With scalar-relativistic r2SCAN, we obtain for a neutral Y atom interacting with a neutral W atom in vacuum (lowest of the calculated electronic states) an energy of the highest occupied orbital at an internuclear distance of 0.35 Å of -3.60 eV, an energy of the highest occupied orbital at an internuclear distance of 0.4 Å of -2.71 eV, an energy of the highest occupied orbital at an internuclear distance of 0.45 Å of -4.56 eV, an energy of the highest occupied orbital at an internuclear distance of 0.5 Å of -4.77 eV, an energy of the highest occupied orbital at an internuclear distance of 0.6 Å of -4.19 eV and an energy of the highest occupied orbital at an internuclear distance of 0.7 Å of -4.21 eV.